Calculated properties

Within transition-state theory on r2SCAN+rVV10, Mo(CO)6 adsorbed on a full inhibitor layer of butyltrihydroxysilane (bound by Si(nBu)(OH)3 + NH2* → SiC4H11O3* + NH3; 3.4 per nm²) on a-Si3N4 with 4.3 NH2/nm² and 4.3 NH/nm² (lateral cell area: 1.16 nm²) (remark: not checked against measurements; one patch of a glass that a learned potential made; the slab has a lower form; with estimated vibrations) is found to have a Arrhenius activation energy of molecular desorption (250 °C) of 0.37 eV, a log10 of the prefactor of molecular desorption in s⁻¹ (250 °C) of 16.4, a log10 of the rate constant of molecular desorption in s⁻¹ (150 °C) of 12.0 and a log10 of the rate constant of molecular desorption in s⁻¹ (250 °C) of 12.8.